Computed values

Crystal  Symmetry  System  Theory  Remark  Result
TaSnSe4  -  sheet, -1.5% uniaxial strain along a shortest lattice vector  CHGNet 0.3.0 (machine-learned potential)  -  energy relative to the unstrained cell 0.565 meV/atom; uniaxial stress, positive in tension -0.300 N/m
CaSnGe2  P4/mmm, no. 123  -  r²SCAN  -  formation energy -0.21 eV/atom
InAl2AsBi2  Cm, no. 8  -  PBE  -  volume 31.6 Å³/atom
HfSi4C5  I-4, no. 82  -  PBEsol  -  bulk modulus 203 GPa
spinel FeCr2S4  Fd-3m, no. 227  -  PBEsol  not the ground state; doubtful  density of states within about 0.4 eV of the Fermi level 0.715 states/eV per atom; spin polarisation near the Fermi level -47.34 %
KScNb2O6  P4/mmm, no. 123  -  PBE  -  volume 12.8 Å³/atom
Bi6Se2Te7  C2/m, no. 12  -  r2SCAN+D3(BJ)  -  formation energy -0.29 eV/atom
Ni6In2BiSb  Pmm2, no. 25  biaxially strained by +1% in the (100) plane  PBEsol  -  density of states within about 0.2 eV of the Fermi level 0.592 states/eV per atom; energy relative to the unstrained cell 1.830 meV/atom; mean in-plane stress, positive in tension 1.779 GPa